First-principles data

At the HSE12s level, Rh2O3(II)-type aluminium oxide shows a calculated largest energy gap near the Fermi level of 8.240 eV and a calculated gap between the highest occupied and lowest unoccupied levels of 8.240 eV. Experimentally, Al2O3 (phase not stated) has a band gap of 9.0 eV (bulk).